Simulation summary

[RPBE] trigonal Mn1 Ni3 Sn2 (112̄0) surface (P3̄m1): adsorption energy of O by RPBE = 0.39 eV, adsorption energy of CO by RPBE = -0.92 eV, adsorption energy of O less that of CO by RPBE = 1.31 eV
[RPBE] hexagonal Au1 Pd3 (0001) surface (P6₃/mmc): adsorption energy of O by RPBE = 1.42 eV, adsorption energy of OH by RPBE = 0.98 eV, adsorption energy of O less that of OH by RPBE = 0.44 eV
[RPBE] orthorhombic Ca1 Ge4 Ni8 Zn11 (110) surface (Imm2) (remark: relaxed again to a volume 9% larger than its try's): adsorption energy of O by RPBE = -0.71 eV, adsorption energy of CO by RPBE = -1.18 eV, adsorption energy of O less that of CO by RPBE = 0.47 eV
[RPBE] Rh2InAl (Fm-3m), (110) surface: adsorption energy of O by RPBE = 0.24 eV, adsorption energy of CO by RPBE = -1.54 eV, adsorption energy of O less that of CO by RPBE = 1.78 eV
[RPBE] trigonal Ir2 O6 Pb1 (0001) surface (P3̄1m) (remark: relaxed again to a volume 9% larger than its try's): adsorption energy of O by RPBE = 3.35 eV, adsorption energy of Cl by RPBE = 0.21 eV, adsorption energy of O less that of Cl by RPBE = 3.14 eV
[RPBE] monoclinic Fe2 Pd5 (201) surface (C2/c): adsorption energy of O by RPBE = -0.05 eV
[RPBE] trigonal Fe1 Pd2 (0001) surface (P3̄m1), slab: large: adsorption energy of O by RPBE = 2.17 eV
[RPBE] Co3Pt (P2/c), (001) surface, slab: large: adsorption energy of O by RPBE = 0.01 eV